Calculated properties

1. monoclinic GeSi2 [Cm, no. 8], point defect Ga_{Ge} (site 4 of 4), 1 of 12 replaced: PBE lattice constant a 14.65 Å, lattice constant b 3.906 Å, lattice constant c 9.404 Å, mean distance from the doped site to its 4 nearest neighbours 2.425 Å, change in volume per atom 0.132 %
2. rhombohedral magnesium cadmium sulfide (MgCdS2) [R-3m, no. 166], point defect Al_{Cd}, 1 of 7 replaced: r2SCAN lattice constant a 3.761 Å, lattice constant c 18.40 Å, mean distance from the doped site to its 6 nearest neighbours 2.518 Å, change in volume per atom -1.115 %
3. monoclinic magnesium cadmium zinc oxide (Mg2CdZn2O5) [Cm, no. 8]: PBE lattice constant a 5.752 Å, lattice constant b 3.321 Å, lattice constant c 13.91 Å
4. TiVSi2 [Immm]: PBEsol lattice constant a 3.415 Å, lattice constant b 4.230 Å, lattice constant c 7.428 Å, density 4.798 g/cm³, mean distance to the nearest neighbour 2.515 Å, shortest distance between two atoms 2.508 Å
5. orthorhombic gallium aluminum arsenide (GaAlAs2) [C222, no. 21]: PBE lattice constant a 5.750 Å, lattice constant b 17.26 Å, lattice constant c 5.752 Å
6. orthorhombic Ta-Nb-Al compound TaNb3Al12 [Pmmm, no. 47], point defect Zr_{Nb} (site 2 of 2), 1 of 6 replaced: PBE lattice constant a 3.865 Å, lattice constant b 7.727 Å, lattice constant c 8.668 Å, mean distance from the doped site to its 12 nearest neighbours 2.868 Å, change in volume per atom 1.224 %
7. monoclinic cobalt platinum silicide (CoPtSi2) [P2_1, no. 4]: PBE lattice constant a 4.586 Å, lattice constant b 4.676 Å, lattice constant c 4.792 Å, density 10.03 g/cm³, mean distance to the nearest neighbour 2.365 Å, β of the conventional cell 91.52 °
8. Ti2TaWN4 [P3m1]: PBEsol lattice constant a 2.876 Å, lattice constant c 11.09 Å